DFT results

1. La3In3Se2S4 [P1]: PBEsol bulk modulus 24 GPa
2. monoclinic ClF3H2Na6 [Cm]: HSE06 bulk modulus 32 GPa
3. tetragonal CdTe [P4_2/mnm], [001]–[110] shear strain: +1.12%: MVS hole mass (harmonic mean over directions) 0.420 m_e; vs expt.: unstrained CdTe (zincblende, F-43m): hole mass 0.66 m_e (77 K)
4. tetragonal GaNi4SbSn2 [I4/mmm]: PET-OMat-S (machine-learned potential) energy of formation 0.07 eV/atom